Formula & Space group & System & Theory & Remark & Theoretical VBM–CBM gap [eV] & experimental value \\
\hline
monoclinic NiFe2B2 & P2/m, No. 10 & - & HSE03 & - & 0.00 & - \\
WSe3 & Im-3 & -1% biaxial strain in the (001) plane & HSE & - & 0.00 & - \\
monoclinic Pd4HfLu3 & Cm, No. 8 & ε_[001] = -0.8%, uniaxial & vdW-DF-cx & - & 0.00 & - \\
tetragonal GaInLi2Te4 & I-4, No. 82 & - & GGA-PBEsol & - & 1.61 & - \\
tetragonal AuPt5 & P4/mmm, No. 123 & biaxial ε∥ = +1.2%, (001) plane & r²SCAN & - & 0.00 & - \\
AlGaSe5 & I-4 & - & HSE & - & 2.39 & - \\
cubic HgMg3S4 & P-43m, No. 215 & at 2 GPa & evGW@r2SCAN & - & 3.97 & - \\
cubic W7Ge & Pm-3, No. 200 & - & r²SCAN & - & 0.00 & - \\
triclinic InAlY2I8 & P-1, No. 2 & - & SCAN & - & 0.99 & - \\
tetragonal GaZnTiHf & I-4m2, No. 119 & - & WC & - & 0.00 & - \\
BaCd2N2 & P-3m1 & - & HSE & - & 0.76 & - \\
MoCl3 & R-3c & - & PBE0 & not the ground state & 3.15 & - \\
orthorhombic Sc2Se2Te & Immm, No. 71 & at 4 GPa & CAM-B3LYP & - & 3.53 & - \\
cubic AlAuHf & F-43m, No. 216 & - & PBE0 & - & 1.92 & - \\
tetragonal Ga3CuP2Se2 & P-4m2, No. 115 & - & B3LYP & - & 1.84 & - \\
rhombohedral Ga3InZn2O8 & R-3m, No. 166 & - & M06-SX & - & 4.18 & - \\
tetragonal Ga2AsBi & I-42d, No. 122 & - & MN12-SX & - & 0.00 & - \\
cubic zinc(II) selenide & - & - & WC & - & 1.14 & band gap = 2.6 eV (300 K) \\
monoclinic Cd3MgS2Te2 & Cm, No. 8 & - & GGA-PBEsol & - & 0.82 & - \\
Ba2Cu2HfSe5 & C2/m & - & HSE & - & 0.83 & - \\
zinc-blende cadmium(II) sulfide & F-43m, No. 216 & ε_[001] = -1%, uniaxial & r2SCAN50 & - & 4.57 & unstrained CdS (sphalerite, F-43m): band gap = 2.42 eV (298 K) \\
WTa2Ru5 & Fmm2 & - & HSE & - & 0.00 & - \\
SnGe2Sb2Te6 & R3m & - & HSE & - & 0.00 & - \\
trigonal Fe2SrO6 & P-31m, No. 162 & - & OFR2 & not the ground state & 0.44 & - \\